Simulation summary

Formula, Symmetry, Method, Volume [A^3/atom]
YFe2Si2, "Fmmm, no. 69", DFT (r2SCAN), 15